Computed values

1. CaK2Se2 (space group P-3m1): PET-OMAD-S (machine-learned potential) lowest optical phonon at the zone centre (negative if imaginary) 73.24 cm⁻¹
2. Ba2Ag4InPb3 (space group P-4m2): MS-B86bl density of states within about 0.2 eV of the Fermi level 0.504 states/eV per atom